Simulation summary

* surface step Ru(CH₃)Cl(CO)₃* + H* → RuCl(CO)₃* + CH₄* on the Al/Ru-terminated (110) face of RuAl: rev-vdW-DF2 (remark: a much lower path may exist) Ru-C distance in the transition state (breaking bond) 2.30 Å, C-H distance in the transition state (forming bond) 1.59 Å, magnitude of the transition state's imaginary frequency (rigid slab) 970 cm-1, net Bader charge on the adsorbate in the transition state -1.93 e, zero-point correction to the forward barrier -0.03 eV
* reaction Ru(cyclo[CH2CHCHCHCHCH])(PhEt)* → Ru(PhEt)* + cyclo[CH2CHCHCHCHCH]* on Ru(10-15), PhEt: ethylbenzene: rev-vdW-DF2 Ru-C distance in the transition state (breaking bond) 3.15 Å, magnitude of the transition state's imaginary frequency (rigid slab) 79 cm-1, net Bader charge on the adsorbate in the transition state -0.81 e, zero-point correction to the forward barrier 0.02 eV